Simulation summary

Formula  System  Theory  Remark  Result
Ga vacancy near the SiO₂ interface on both polar faces of GaN  1.2 Å into the GaN from interface 2, the N face, (000-1), of GaN against SiO2, at a site bonded to 4 N  HISS  one site in one model; the defect moves or rebonds away from this site; includes a wider rearrangement of the stack; not converged with the cell's size; an unsure charge correction; the same calculation in HSE06 missed its lab check  transition level above valence band of GaN (0/-3) 2.46 eV
H_i near the Si₃N₄/GaN interface, both polar faces of GaN  4.9 Å into the GaN from interface 2, the N face, (000-1), of GaN against Si3N4, bonded to 1 N at charge +1, bonded to 3 Ga at charge -1  TASK  one site in one model; one charge is only metastable; the same calculation in HSE06 missed its lab check  transition level above valence band of GaN (+1/0) 4.04 eV